DFT results

1. am-InGaZnO<sub>4</sub>, O atom (bonded to 2 In, 1 Ga and 1 Zn; 2.88 Å from the defect) at an O vacancy (charge 0; the missing O was bonded to 3 In and 1 Ga; nearest metals Ga at 1.8 Å, In at 2.0 Å, In at 2.3 Å, In at 2.6 Å and Ga at 3.6 Å): r²SCAN (remark: such values missed their lab check; a learned potential made the glass; it may ionize in a larger cell) quadrupole coupling C_Q of ¹⁷O 4.33 MHz, field-gradient asymmetry η 0.57